At the r2SCAN-D4//ωB97X-D3(BJ) level, the dissociative (e,2e) reaction of gas-phase Ir(O2CH)2 leading to neutral Ir(O2CH) and structurally rearranged O2CH⁺ (remark: not checked against measurements; a ground state's spin is unsure) shows a minimum energy thermochemically required for the reaction at 0 K of 12.72 eV. At the r2SCAN-D4//ωB97X-D3(BJ) level, the gas-phase ion-pair formation e⁻ + PtCl(CO)2 → Pt(CO)2⁺ + Cl⁻ + e⁻ (remark: not checked against measurements) shows a minimum energy thermochemically required for the reaction at 0 K of 8.04 eV. According to r2SCAN-D4//ωB97X-D3(BJ), PdF3⁻ formation by electron attachment to gas-phase PdF4 with loss of a neutral fluorine atom (remark: not checked against measurements) has a minimum energy thermochemically required for the reaction at 0 K of -1.91 eV. According to CCSD(T)//ωB97X-D3(BJ), dissociative electron ionisation of an isolated CH2FCHF2 molecule into CH2FCHF⁺, atomic fluorine and 2 outgoing electrons (parent molecule: 1,1,2-trifluoroethane) has a minimum energy thermochemically required for the reaction at 0 K of 13.59 eV. According to B2GP-PLYP-D3(BJ)//ωB97X-D3(BJ), Fe(OH)2⁻ formation by electron attachment to gas-phase FeO(OH)2 with loss of a neutral oxygen atom (remark: not checked against measurements; spin-contaminated) has a minimum energy thermochemically required for the reaction at 0 K of 0.97 eV. According to B2GP-PLYP-D3(BJ)//ωB97X-D3(BJ), the gas-phase dissociative electron attachment e⁻ + WF5(OiPr) → WF4(OiPr)⁻ + F (remark: not checked against measurements) has a minimum energy thermochemically required for the reaction at 0 K of 3.43 eV. According to B2GP-PLYP-D3(BJ)//ωB97X-D3(BJ), the electron-induced heterolytic cleavage SiHClBr → SiHCl⁺ + Br⁻ in the gas phase (remark: not checked against measurements) has a minimum energy thermochemically required for the reaction at 0 K of 8.47 eV. At the PBE0-D3(BJ)//ωB97X-D3(BJ) level, the electron-induced heterolytic cleavage GeHBr2 → GeBr2⁺ + H⁻ in the gas phase (remark: not checked against measurements) shows a minimum energy thermochemically required for the reaction at 0 K of 10.30 eV. At the r2SCAN-D4//ωB97X-D3(BJ) level, the gas-phase dissociative ionization e⁻ + AsMe → As⁺ + CH3 + 2 e⁻ (remark: not checked against measurements; an atom's spin-orbit lowering may be too small) shows a minimum energy thermochemically required for the reaction at 0 K of 12.29 eV. According to ωB97M-V//ωB97X-D3(BJ), dissociative electron ionisation of an isolated BH(NH2)2 molecule into B(NH2)2⁺, atomic hydrogen and 2 outgoing electrons (remark: not checked against measurements) has a minimum energy thermochemically required for the reaction at 0 K of 10.27 eV. At the CCSD(T)//ωB97X-D3(BJ) level, the gas-phase dissociative ionization e⁻ + GaMe(NH2)2 → GaMe(NH2) + NH2⁺ + 2 e⁻ (remark: not checked against measurements) shows a minimum energy thermochemically required for the reaction at 0 K of 15.07 eV. At the PBE0-D3(BJ)//ωB97X-D3(BJ) level, the gas-phase dissociative electron attachment e⁻ + Ni(C2H4)(CO) → Ni(CO)⁻ + C2H4 (remark: not checked against measurements) shows a minimum energy thermochemically required for the reaction at 0 K of 1.11 eV. According to ωB97M-V//ωB97X-D3(BJ), the gas-phase dissociative ionization e⁻ + BCl2(NCO) → BCl(NCO)⁺ + Cl + 2 e⁻ (remark: not checked against measurements) has a minimum energy thermochemically required for the reaction at 0 K of 11.95 eV. According to ωB97M-V//ωB97X-D3(BJ), the gas-phase dissociative electron attachment e⁻ + TiEtCl → TiEt⁻ + Cl (remark: not checked against measurements) has a minimum energy thermochemically required for the reaction at 0 K of 4.31 eV. At the B2GP-PLYP-D3(BJ)//ωB97X-D3(BJ) level, the dissociative ionization channel e⁻ + RuH2(PF3)3 → RuH2(PF3)2⁺ + PF3 + 2e⁻ (gas phase, rearranged cation) (remark: not checked against measurements) shows a minimum energy thermochemically required for the reaction at 0 K of 10.40 eV. According to CCSD(T)//ωB97X-D3(BJ), the gas-phase dissociative electron attachment e⁻ + IrCp → Ir⁻ + Cp (remark: not checked against measurements) has a minimum energy thermochemically required for the reaction at 0 K of 1.37 eV.